{"formula": "TaVO5", "sg": "Pnma, #62", "xc": "r2SCAN", "ρ [g/cm3]": 5.18, "decomposition energy (negative if stable) [meV/atom]": 27, "atomization energy per atom [eV atom⁻¹]": 6.64}